DFT results

bare Ru(0001), (cyclopentadienyl)tris(dimethylamido)hafnium adsorbed on a full inhibitor layer of butylamine (bound by BuNH2 → C4H10N* + ½ H2; 2.5 per nm²), less one molecule per cell,, 1.57 nm² cell, gas at 10 Pa / transition-state theory on rev-vdW-DF2//r²SCAN+rVV10 (remark: not checked against measurements; with estimated vibrations) / log10(equilibrium coverage) of the molecularly adsorbed species at 250 °C, as a fraction of sites and with reactions neglected -2.4